1. hydroxylated (101) face of α-cristobalite (SiO₂) bearing 4.9 Q³ silanols per nm², etch step (*O)TiF3 + HF(g) → *OH + TiF4(g) (HF breaking the last Ti-O back bond; once the site has reacted with 2 HF; Ti in place of the reacting Si atom; the site also has a dative bond to *OH), 1.63 nm² cell: RPBE//r²SCAN+rVV10 (remark: r2SCAN+rVV10 missed its lab check on barriers; a higher saddle may lie on the way) energy barrier from the adsorbed reactants to the transition state 1.11 eV, E(TS) − E(separated reactants) 0.82 eV, E(TS) − E(adsorbed products) 0.94 eV
2. atomic N adsorbed on Si-terminated tetragonal MoSi2(112) precovered with 9.7 N per nm², 1.24 nm² cell: rev-vdW-DF2 (remark: this method missed its lab check on clean surfaces; the surface itself rearranges; the layer rearranges into a lower form than its reference; the layer has a lower arrangement that the search missed; may include a further rebuilding of the surface) E_f (vs. NH₃(g), H₂(g)) 0.28 eV, ΔE_ads relative to the clean surface (positive = weaker adsorption) 0.39 eV
3. gas-phase unimolecular decomposition of the CClI₂ cation to CI₂ + Cl⁺: ωB97M-V//ωB97X-D3(BJ) (remark: not checked against measurements) reaction energy for dissociation at 0 K 8.52 eV
4. W in Im-3m, F at a vacancy trap site, vacancies in equilibrium, under 1 bar of F2, if no compound forms: PBEsol on rescaled r²SCAN geometries (remark: not checked against measurements) log10 of the fluorine solubility (atoms per host atom) at 100 °C -32.8, log10 of the fluorine solubility (atoms per host atom) at 400 °C -19.5, log10 of the fluorine solubility (atoms per host atom) at 800 °C -13.2
5. anatase TiO₂(001) without adsorbates, etch step *TiF + HF(g) → *TiF-F + H (on 1 OH) (HF splitting its H-F bond; once the site has reacted with 1 HF), 1.28 nm² cell: HSE06-D3(BJ)//r²SCAN+rVV10 (remark: not checked against measurements; a barrierless path may exist; a lower path may exist) intrinsic activation energy (relative to the adsorbed reactant) 0.96 eV, energy of the transition state relative to the isolated reactants 0.32 eV, activation energy of the reverse reaction 1.02 eV
6. gas-phase reaction Rh(iPr-amd)(C2H4)2 + H2 → RhH(C2H4)2 + HiPr-amd, iPr-amd: N,N'-diisopropylacetamidinato: transition-state theory on CCSD(T)//PBE0-D3(BJ) (remark: not checked against measurements; the saddle lies below the separated products; oxidative addition wasn't searched) log10 of the effective first-order rate constant in s⁻¹ for 100 Pa of coreactant at 200 °C -5.0, log10 of the effective first-order rate constant in s⁻¹ for 100 Pa of coreactant at 300 °C -3.5, log10 of the effective first-order rate constant in s⁻¹ for 100 Pa of coreactant at 400 °C -2.5
7. SiC in P6₃mc, Al_Si at a triple Shockley stacking fault (3SSF) of type (5,3) on (0001), 4H polytype, Zhdanov numbers counted towards the Si face, charge -1, relative to its hexagonal site in the bulk on the polar fault's lower-energy side: r²SCAN (VASP) (remark: not checked against measurements; uncertain by about 0.01 eV from the potential step across the fault) site energy at 0.9 Å from the fault center toward the anion face (cubic stacking) 0.134 eV, segregation energy in a hexagonally stacked layer 1.6 Å from the fault centre towards the cation face 0.067 eV, site energy at 3.5 Å from the fault center toward the anion face (cubic stacking) 0.205 eV, site energy ΔE in a cubic stacking environment, 4.1 Å from the centre of the planar defect towards the cation-terminated face 0.078 eV, site energy at 13.5 Å from the fault center toward the anion face (cubic stacking) 0.259 eV
8. indium gallium oxide (amorphous, 2 In per 1 Ga), In atom (neighbours O at 2.07, 2.11, 2.23, 2.26 and 2.30 Å; nearest metal Ga at 3.14 Å; 4.44 Å from the defect) at an O vacancy (charge +1; the missing O was bonded to 1 In and 2 Ga; nearest metals Ga at 2.0 Å, In at 2.1 Å, Ga at 2.6 Å, Ga at 2.9 Å and In at 3.6 Å): LAK on r²SCAN geometries (remark: a learned potential made the glass; the structure isn't a minimum in HSE06; it may ionize in a larger cell; this form is never the stable one in HSE06) s contribution to the local spin moment in the PAW sphere 0.015 electrons, atomic p spin population (PAW sphere) 0.005 electrons, atomic d spin population ρ_d within the PAW radius 0.000 electrons
9. organosilicate glass (SiCOH) with one methyl group to each Si (modelled as Si22C22O33H66), reaction Si-O + H2O → Si-OH + H-O of one molecule with one Si-O bond, at one 1.63 Å bond picked as typical, with the attacked Si bonded to 3 O and 1 C, and the leaving O to 2 Si at an angle of 130° to the bond: PBE0-D3(BJ) on r²SCAN+rVV10 geometries (remark: the same calculation in r2SCAN+rVV10 missed its lab check on reaction energies; the glass is a bond-switching model) reaction energy ΔE referenced to the isolated molecule and the bare glass, negative if favorable 0.12 eV
10. gas-phase ion-pair dissociation e⁻ + CHCl₂I → CCl₂I⁺ + H⁻ + e⁻: CCSD(T)//ωB97X-D3(BJ) (remark: not checked against measurements) thermochemical threshold at 0 K 11.01 eV
11. gas-phase reaction ReBr4 → ReBr3 + Br: a collision-limit estimate on ωB97M-V//PBE0-D3(BJ) (remark: not checked against measurements; a ground state's spin is unsure) log10 of the upper limit to the high-pressure-limit rate constant (s⁻¹) at 200 °C -9.2, log10 of the upper limit to the high-pressure-limit rate constant (s⁻¹) at 300 °C -4.6, log10 of the upper limit to the high-pressure-limit rate constant (s⁻¹) at 400 °C -1.3
12. clean (0001) surface of cobalt, surface Co atom (bonded to H and 9 Co; level with the adsorbate-free surface's top heavy atom; one of 2 alike) beside reacted BuSH (split into C4H9S (on Co) and H (on Co)), coverage 1.19 per nm²: RPBE ΔSCF on r²SCAN+rVV10 geometries (remark: its lab check passed, but had no case like this; its calibration, in a metal, may not carry over; other products may be lower; about the mean of a spin-split line) Co 2p3/2 core-level binding energy (CLBE, Fermi-level reference, aligned to one measured peak) 778.19 eV
13. the gas-phase ion-pair formation e⁻ + SnH(OMe)2 → Sn(OMe)2⁺ (rearranged) + H⁻ + e⁻: r²SCAN-D4//ωB97X-D3(BJ) (remark: not checked against measurements) thermochemical threshold at 0 K 8.61 eV
14. c-In₂O₃, substitutional N on the O site neighboring substitutional Al on the In site, in its lowest form at each charge: DFT-HSE06 (remark: a charge isn't stable at this strain; not checked against measurements) formation energy change ΔE_form at the VBM for defect charge +1 and a +1.5% hydrostatic change in cell volume 133 meV, change in defect formation energy at +2% biaxial strain in the (001) plane, most favorable orientation, charge state +1, Fermi level at the VBM 110 meV
15. amorphous InGaZnO4, Zn atom (bonded to 4 O; 2.57 Å from the defect) at interstitial H (charge -1; as a hydroxyl; nearest metals Zn at 2.3 Å, Zn at 2.5 Å, Zn at 2.6 Å, In at 2.7 Å and Ga at 3.3 Å): DFT-r2SCAN (remark: not checked against measurements; a learned potential made the glass; it may ionize in a larger cell; metals trap two of the electrons, and in HSE06 such forms are almost never as stable as charge +1; without the cell's charged background, about 0.2 eV higher per unit of positive charge; with the core hole its sign may differ) Zn 1s BE shift (initial state only) vs. mean Zn BE of the defect-free film -0.21 eV, Zn 1s binding energy shift without final-state effects, relative to the same atom in the absence of the defect 0.32 eV
16. gaseous NbF5(PH3), name: pentafluoro(phosphine)niobium: ωB97M-V//ωB97X-D3(BJ) ΔE_relax (anion, neutral geometry → anion geometry) -0.84 eV
17. clean (110) surface of molybdenum, surface Mo atom (bonded to 10 Mo, and to Cl and Si of the adsorbate; 0.1 Å above the adsorbate-free surface's top heavy atom) beside the adsorbed product of the step SiCl4 → SiCl3* + Cl*, coverage 0.89 per nm²: r²SCAN on r²SCAN+rVV10 geometries (remark: the product may have lower forms) Bader charge on Mo in the ground state 0.18 e, net Bader charge of the core-ionized molybdenum atom, core-hole charge included -0.26 e
18. a-In–Ga–Zn–O with cation ratio In:Ga:Zn = 3:1:1, O vacancy (charge +1; the missing O was bonded to 3 In and 1 Ga; nearest metals In at 1.9 Å, Ga at 2.0 Å, In at 2.7 Å, In at 2.7 Å and In at 3.6 Å): LAK on r²SCAN geometries (remark: not checked against measurements; a learned potential made the glass; this form is never the stable one in HSE06) standard deviation σ of the entire In, Ga and H hyperfine pattern in ESR 235.6 mT, overall ESR hyperfine broadening from In, Ga and H nuclei (standard deviation σ, single dominant nucleus excluded) 23.1 mT, spin PR (fraction of the ~170-atom supercell) 0.057
19. a-In–Ga–Zn–O with cation ratio In:Ga:Zn = 2:1:1, H atom (neighbours Zn at 1.70 Å (which has 3 O), In at 2.08 Å (5 O), In at 2.17 Å (4 O); nearest O at 2.59 and 2.66 Å) at an O vacancy holding one H (charge +1; as H on metal; the missing O was bonded to 3 In and 1 Zn; nearest metals Zn at 1.9 Å, In at 2.2 Å, In at 2.4 Å, In at 2.6 Å and In at 3.5 Å): DFT-r2SCAN (remark: such values missed their lab check, which had only other elements; a learned potential made the glass) ²H quadrupole coupling constant C_Q 0.043 MHz, quadrupolar asymmetry 0.56
20. added hydrogen atom in amorphous Ti₄₂Si₈N₅₀, in one cell, at the highest saddle of the easiest endless path, with nearby atoms N 1.51, Ti 1.88, Si 1.94 Å away, without zero-point energy: RPBE on rescaled r²SCAN geometries (remark: not checked against measurements; the glass itself settled at a site, which makes this unsure; for H in metallic glasses such barriers are mostly above the measured ones; a learned potential made the glass) activation energy for diffusion Q_d 1.59 eV
21. the reaction Ru(tmm)(CO)3* → Ru(CH2C(CH)CH2)(CO)3* + H* on Ru/Si-terminated CsCl-type RuSi(110) precovered with 2.4 tmm per nm², 1.7 nm² cell, tmm: trimethylenemethane: r²SCAN+rVV10//rev-vdW-DF2 (remark: the same calculation in rev-vdW-DF2 missed its lab check on clean surfaces' barriers) activation energy from the adsorbed reactant 1.19 eV, E_TS relative to the gas-phase reactant 0.55 eV, ΔΔE_TS (covered − clean, each vs. gas phase) 0.20 eV
22. TaB in Cmcm: DFT-r2SCAN (remark: not checked against measurements) ballistic conductance per unit area across the (111) plane 0.496 ×10¹⁵ S/m², ballistic conductance per area, mean over all planes 0.517 ×10¹⁵ S/m²
23. BaMg₄Ge₃ in P4/mmm, r2SCAN structure: PBEsol + Boltzmann transport with a constant relaxation time (remark: the same calculation in r2SCAN missed its lab check on Hall coefficients for a constant mean free path; the mean Hall coefficient's sign depends on the scattering that is assumed) 295 K ordinary Hall coeff. (low field, B along a, − for electrons, + for holes) -0.183 ×10⁻¹⁰ m³/C, ordinary weak-field Hall coefficient at 295 K with the field along the c axis (negative for electron-like carriers) -12.5 ×10⁻¹⁰ m³/C, ordinary R_H at 295 K (low-field limit, directional average, negative if electron-like) -4.28 ×10⁻¹⁰ m³/C
24. HfAl in Cmcm, exchange of a host Hf atom with a neighboring Hf vacancy, 4.27 Å jump with fractional vector 0, 0, 1: DFT-PBEsol (remark: not checked against measurements; another atom leaves its site on the way) energy barrier E_b 4.62 eV